DFT results

monoclinic (P21/c) HfO2 with Al on 12.5% of the cation sites and compensating vacancies on 3.12% of the O sites (clamped to the polar phase's (111) plane at -2% biaxial strain, in its own lowest orientation, one quasi-random Hf28Al4O62 cell) was studied in r2SCAN+rVV10, where its mean bond length of O equals 2.066 Å.